First-principles data

When the reaction O-H* + AlMe3 → O-AlMe2* + CH4 (first ligand exchange) on amorphous Ta2O5 with 4.7 OH per nm² (1.27 nm² cell) is calculated with r2SCAN+rVV10 (remark: this method missed its lab check on barriers; one patch of a glass that a learned potential made), the activation barrier (from the adsorbed state) is 0.24 eV, the transition-state energy (relative to the separated reactants) is -1.50 eV and the reverse barrier (from the adsorbed products) is 1.61 eV. We ran HSE06-D3(BJ)//r2SCAN+rVV10 on the reaction SiH3CH3(g) → SiH2CH3* + H* (dissociative adsorption; SiH2CH3 goes to the C atom and H to the Si atom) at an atom of a step's edge and a top atom bonded to it (bare Si and bare C) on otherwise H-covered 4H-SiC(000-1) with bilayer steps (2.62 nm² cell) (remark: r2SCAN+rVV10 missed its lab check on barriers) and found that its activation barrier (from the adsorbed state) is 0.19 eV, its transition-state energy (relative to the separated reactants) is -0.46 eV, its reverse barrier is 2.91 eV and its overall barrier (largest rise from any state to a later one) is 0.19 eV. We ran ωB97M-V//r2SCAN+rVV10 on the reaction C6H9* + H* → BuCCH at a full inhibitor layer of 1-hexyne (bound by BuCCH + OH* → C6H9* + H2O; 5.0 per nm²) on amorphous HfO2 film surface with an areal OH density of 6.7/nm² (1.19 nm² of surface per supercell) (remark: r2SCAN+rVV10 missed its lab check on layers' densities and losses; one patch of a glass that a learned potential made; the reference surface relaxed to a lower form) and found that its activation barrier is 0.95 eV, its reaction energy (to the adsorbed products) is 0.05 eV, its reaction energy (to the separated products) is 0.65 eV and its desorption energy of the gaseous product is 0.60 eV. When the etch step (*O)3SiBr + HF(g) + H2O(g) → (*O)3SiF + HBr(g) + H2O(g) (HF replacing Br, with H2O as the proton's relay) on α-cristobalite SiO2(101) surface with 4.9 single silanols/nm² (simulation box with 1.63 nm² in-plane area) is calculated with r2SCAN+rVV10 (remark: this method missed its lab check on barriers; a higher saddle may lie on the way; a lower path may exist; the saddle covers only part of the step), the activation barrier (from the adsorbed state) is 1.26 eV, the transition-state energy (relative to the separated reactants) is -0.14 eV and the reverse barrier (from an intermediate) is 1.40 eV.